Computed values

Calculations on HfS2 (P-3m1) with Nb on 11.1% of the Hf sites (1.7×10²¹ cm⁻³) (bulk layered crystal, periodic array of neutral dopants, at the undoped r2SCAN+rVV10 lattice, no spin-orbit coupling) with LAK on r²SCAN+rVV10 geometries (remark: not checked against measurements; its carriers are neither clearly free nor bound) yield a calculated mean energy of the second-lowest majority-spin Nb d level in the gap above the valence band edge of 1.48 eV, a calculated bottom of the second-lowest majority-spin Nb d level in the gap (above the valence band edge) of 1.25 eV, a calculated top of the second-lowest majority-spin Nb d level in the gap (above the valence band edge) of 1.54 eV, a second-lowest majority-spin Nb-d gap level occupancy of 0.0 % and a share on Nb of the second-lowest majority-spin Nb d level in the gap of 60 %.